| formula | space group | functional | remark | result |
|---|---|---|---|---|
| Co3Fe4(PO4)6 | P-1 | r²SCAN+U | - | second-order elastic constant C44 56.7 GPa; second-order elastic constant C55 58.2 GPa; second-order elastic constant C66 55.5 GPa; second-order elastic constant C14 -10.5 GPa; second-order elastic constant C15 -10.1 GPa; second-order elastic constant C16 0.6 GPa |
| IrCuZn | C2/m | r2SCAN | - | second-order elastic constant C11 327 GPa; second-order elastic constant C12 154 GPa; second-order elastic constant C13 129 GPa; second-order elastic constant C22 239 GPa; second-order elastic constant C23 174 GPa; second-order elastic constant C33 282 GPa |
| HfNb3C4 | Pm-3m | r2SCAN | - | second-order elastic constant C11 640 GPa; second-order elastic constant C12 123 GPa; second-order elastic constant C44 185 GPa |
| Ti4Nb2Mo | P-1 | r2SCAN | - | second-order elastic constant C44 27.1 GPa; second-order elastic constant C55 37.7 GPa; second-order elastic constant C66 40.8 GPa; second-order elastic constant C14 1.0 GPa; second-order elastic constant C15 2.2 GPa; second-order elastic constant C16 -1.4 GPa |
| niobium trisulfide | P21/m | r²SCAN+rVV10 | - | second-order elastic constant C46 0.1 GPa |
| SrC4O4·3H2O | P-1 | r²SCAN+rVV10 | - | second-order elastic constant C24 -3.8 GPa; second-order elastic constant C25 9.7 GPa; second-order elastic constant C26 5.6 GPa; second-order elastic constant C34 7.7 GPa; second-order elastic constant C35 23.6 GPa; second-order elastic constant C36 4.6 GPa |
| Sc2PtSn2 | C2/m | r2SCAN | - | second-order elastic constant C11 170 GPa; second-order elastic constant C12 65.3 GPa; second-order elastic constant C13 63.8 GPa; second-order elastic constant C22 137 GPa; second-order elastic constant C23 91.2 GPa; second-order elastic constant C33 121 GPa |
| FeMo2Te4 | P1 | r²SCAN+rVV10 | - | second-order elastic constant C45 1.9 GPa; second-order elastic constant C46 -0.2 GPa; second-order elastic constant C56 0.4 GPa |
| Ni2CoSe6 | C2/m | r²SCAN+rVV10 | elastically unstable | second-order elastic constant C44 31.2 GPa; second-order elastic constant C55 8.8 GPa; second-order elastic constant C66 -6.7 GPa; second-order elastic constant C15 -0.5 GPa; second-order elastic constant C25 -19.0 GPa; second-order elastic constant C35 -14.6 GPa |
| Sr2ZrSe4 | Pbam | r²SCAN+rVV10 | - | second-order elastic constant C44 29.6 GPa; second-order elastic constant C55 33.2 GPa; second-order elastic constant C66 28.9 GPa |
| Ca2Pd6Sb | C2/m | r2SCAN | - | second-order elastic constant C46 -6.2 GPa |
| BaSnO2 | P21/c | r2SCAN | - | second-order elastic constant C44 33.1 GPa; second-order elastic constant C55 26.8 GPa; second-order elastic constant C66 26.9 GPa; second-order elastic constant C15 -3.4 GPa; second-order elastic constant C25 -6.7 GPa; second-order elastic constant C35 -0.6 GPa |